Q: What does GGA-PBE give for CaZnPt3O8 (R3m, No. 160)?
A: The calculated direct band gap is 1.449 eV.

Q: What does B3LYP give for Si2N2O (Cmc21)?
A: The calculated band-gap energy is 6.80 eV.

Task: estimate the rev-vdW-DF2 result for Zn2PBr (R3m, No. 160) (+2% (0001) biaxial strain).
Answer: strain energy per atom 6.935 meV atom⁻¹ and avg. in-plane stress (+ = tension) 2.212 GPa

Task: estimate the GGA-PBEsol result for ZnHg3S4 (Cm).
Answer: mean atomic volume 23.9 A^3/atom

Q: What does r²SCAN give for AlScO3 (C2/m) (remark: doubtful)?
A: The harmonic average of the effective mass of holes over crystal directions is 2.411 m_0.

Q: What does LAK give for Ti3Hf2C2N3 (Imm2) (+2% biaxial strain in the (001) plane, other dimensions held)?
A: The density of states within about 0.2 eV of the Fermi energy is 0.334 states/eV per atom.

Q: What does HSE give for rutile molybdenum dioxide (rutile-type starting structure)?
A: The total magnetic moment per atom is 0.67 μB/atom.

Q: What does r2SCAN+D3(BJ) give for Ge3S2Se4 (P-3m1, No. 164)?
A: The D_calc is 5.076 g/cc, the mean nearest-neighbour (NN) spacing is 2.504 Å, the a is 3.531 Å, the length of lattice vector c is 18.11 Å and the mean bond length between the Ge site and its 6 nearest neighbours is 2.504 Å.